DFT results

Calculations on tetragonal Nb5Mo [P4/mmm] with SCAN+rVV10 yield a volume per atom of 17.3 A^3/atom.